First-principles data

zinc-blende SiGe, Cu incorporated on the Si sublattice (Cu_Si), an ordered alloy, charge 0, spin 1/2, about Cs symmetry, nucleus: Ge with 4 Si at 2.40 to 2.41 Å, 3.95 Å from the atom with the most spin
functional: r²SCAN on HSE06 geometries
remark: not the lowest state that a search found; not HSE06's ground state; probably depends on the cell's size; a mean over unlike nuclei or directions; sensitive to the k-mesh; rough, as it's sensitive to the k-mesh; the isotropic part lacks core polarization
isotropic ⁷³Ge hyperfine constant: -6.84 MHz
⁷³Ge dipolar hyperfine constant T (A∥ = a_iso + 2T): -1.95 MHz